Compound & System & Method & Remark & Result \\
\hline
reaction Ru(CH2CHCHCH2)(PhEt)* → Ru(PhEt)* + CH2CHCHCH2* on Ru(0001) precovered with 7.5 NH per nm² & 1.59 nm² cell, PhEt: ethylbenzene & harmonic transition-state theory on rev-vdW-DF2 & this method missed its lab check on clean surfaces' barriers; an adsorbate's ring lies on the surface, and has nearly left its metal; the layer has a lower arrangement that the search missed; the barrier may be far too high, as the path may not begin at the reactant's lowest pose; a lower path may have been missed; only an estimate, as no saddle converged; may be too fast, as any rise to the separated fragments isn't counted & log10(k$_f$/s⁻¹) at 200 °C -3.2; log10(k$_f$/s⁻¹) at 300 °C 0.2; log10(k$_f$/s⁻¹) at 400 °C 2.6 \\
CH$_3$OH(ad) → CH$_2$OH(ad) + H(ad) on Cp/Ir(111) (Cp precoverage 1.9 × 10¹⁴ cm⁻²) & cell cross-section 1.61 nm^2 & harmonic transition-state theory on RPBE//rev-vdW-DF2 & the layer has a lower arrangement that the search missed & log10(k$_f$/s⁻¹) at 200 °C 2.0; log10(k$_f$/s⁻¹) at 300 °C 3.7; log10(k$_f$/s⁻¹) at 400 °C 4.9; log10 of the reverse rate constant in s⁻¹ at 300 °C, per site at unit coverages 7.0 \\
surface reaction HCOOH_ads → COOH_ads + H_ads on Rh(211) with 2.8 × 10¹⁴ cm⁻² of preadsorbed CH$_2$CHCH$_2$ & cell cross-section 1.07 nm^2 & harmonic transition-state theory on optB88-vdW//rev-vdW-DF2 & the same calculation in rev-vdW-DF2 missed its lab check on clean surfaces' barriers; the layer rearranges into a higher form than its reference, and a lower one may exist & log10(k$_f$/s⁻¹) at 200 °C 9.5; log10(k$_f$/s⁻¹) at 300 °C 10.0; log10(k$_f$/s⁻¹) at 400 °C 10.4; log10 of the reverse rate constant in s⁻¹ at 300 °C, per site at unit coverages 5.1 \\
reaction Mo((CH3)3CN)2Cl2* → Mo((CH3)3CN)2Cl* + Cl* on Mo(110) precovered with 3.4 C2H5 per nm² & cell cross-section 1.75 nm^2 & harmonic transition-state theory on RPBE//rev-vdW-DF2 & it may split as it lands; the saddle has no imaginary mode on a rigid slab; may be too fast, as any rise to the separated fragments isn't counted & log10(k$_f$/s⁻¹) at 200 °C 11.9; log10(k$_f$/s⁻¹) at 300 °C 12.0; log10(k$_f$/s⁻¹) at 400 °C 12.0 \\